Formula; Symmetry; Case; Functional; Remark; Result
monoclinic V3Mo3B4 (vanadium molybdenum boride); C2; vanadium-site Ti (Ti_V) (6-fold site), site fraction 1/9; DFT (PBEsol); -; substitution energy -0.4 eV
orthorhombic SrBiAs (strontium bismuth arsenide); Cmcm; (001) surface plane, 8.7-Å-thick slab; r²SCAN+D3(BJ)+SOC; doubtful: the cells may differ in a second way, such as a distortion that only some of them made, so their differences needn't come from the stated change; work function 3.4 eV
rhombohedral intermetallic LaNiCu2; R3m; -; r²SCAN+rVV10; -; formation energy -0.2 eV/atom
orthorhombic intermetallic Pt2Cu(100) slab; Pnma; 7.6-Å-thick slab; r2SCAN meta-GGA; -; density of states within about 0.2 eV of the Fermi level 0.944 states/eV per atom
hexagonal La2PdSb2 (lanthanum palladium antimonide); P6_3mc; neutral Pd self-interstitial (Pd_i), 40-atom host supercell; r2SCAN meta-GGA; -; density of states within about 0.4 eV of the Fermi level 0.190 states/eV per atom
CeRuSn; C2/m; (010) surface, 9.5 Å film; r2SCAN meta-GGA; -; calculated band gap 0.0 eV
tetragonal Ti5Se4 (titanium selenide); I4/m; Ti-site Sc (ScTi) (7-fold site), site fraction 1/15; r²SCAN+rVV10; -; density of states within about 0.4 eV of the Fermi level 0.761 states/eV per atom
orthorhombic intermetallic AuAg4Al; Cmmm; neutral vacancy on the Ag sublattice (VAg) (site 1 of 2), relative to the pure elements, supercell of 36 atoms; PET-OMat-S (machine-learned potential); -; formation energy 0.6 eV
Na3LiWO5; P-1; (110) surface, 8.7 Å film; HSE06 hybrid DFT; -; electron affinity 0.9 eV
trigonal Ga3As2Sb; P31m; -; HSE06 hybrid DFT; -; calculated smallest direct gap 0.482 eV
orthorhombic Cd2Zn3S4Se(100) slab; Imm2; 7.9-Å-thick slab; r²SCAN+rVV10; doubtful: it includes the strain energy of another functional's geometry; surface energy 0.6 J/m2
tetragonal PbSn4S5 (lead tin sulfide); I4; (100) surface plane, 4.6-Å-thick slab; HISS; doubtful: the cells may differ in a second way, such as a distortion that only some of them made, so their differences needn't come from the stated change; calculated band gap 1.2 eV
triclinic CaGe2O5; P-1; O-site C (CO) (site 1 of 5), site fraction 1/20; r²SCAN+D3(BJ); -; "net spin moment of the cell 2 μB; largest spin moment on one atom 1.135 μB"
monoclinic GaS (gallium sulfide); C2/m; 2D slab, 1-layer; r²SCAN+D3(BJ); -; cleavage energy 0.3 J/m2
rhombohedral intermetallic CaMgAu4In2(11-20) slab; R-3m; 4.8-Å-thick slab; PET-OMat-S (machine-learned potential); -; surface energy 0.6 J/m2
trigonal Ca2In2S5 (calcium indium sulfide); P-3m1; -; PET-OMAD-S+D3(BJ) (machine-learned potential); without LO-TO splitting; highest zone-center phonon frequency 417 cm-1
rhombohedral intermetallic VCo2Ni(0001) slab; R-3m; 17.9-Å-thick slab; DFT (PBEsol); doubtful; "density of states within about 0.2 eV of the Fermi level 0.843 states/eV per atom; spin polarisation near the Fermi level -41.82 %; largest spin moment on one atom 1.056 μB"
monoclinic intermetallic MgAu6Zn5; C2/m; neutral N in an interstitial position (N_i), 24-atom host supercell; r²SCAN+D3(BJ); -; density of states within about 0.4 eV of the Fermi level 0.235 states/eV per atom
ZrRhZnIn; F-43m; (110) surface, 6.9 Å film; r2SCAN meta-GGA; -; work function 4.2 eV
tetragonal intermetallic Sc5Ru4Au; P4/mmm; -; PET-MAD-S 1.6 (machine-learned potential); without LO-TO splitting; highest zone-center phonon frequency 309 cm-1
hexagonal Ti4InSiC2(11-20) slab; P-6m2; 4.6-Å-thick slab; r²SCAN+SOC; doubtful: it includes the strain energy of another functional's geometry; surface energy 2.3 J/m2
orthorhombic intermetallic MgPtPdAu; Pmmm; Mg-site Pb (PbMg), site fraction 1/8; r²SCAN+rVV10; -; density of states within about 0.4 eV of the Fermi level 0.465 states/eV per atom
orthorhombic BaPdTe (barium palladium telluride); Fdd2; -; HSE06 hybrid DFT; -; "lattice constant a 4.649 Å; lattice constant c 16.35 Å; density 6.981 g/cm³; mean distance to the nearest neighbour 2.982 Å; mean distance from Ba to its 12 nearest neighbours 3.566 Å"
thortveitite-type Sc2Ge2O7; -; Ge-site B (BGe), site fraction 1/6; r2SCAN meta-GGA; -; "net spin moment of the cell 1 μB; largest spin moment on one atom 0.536 μB"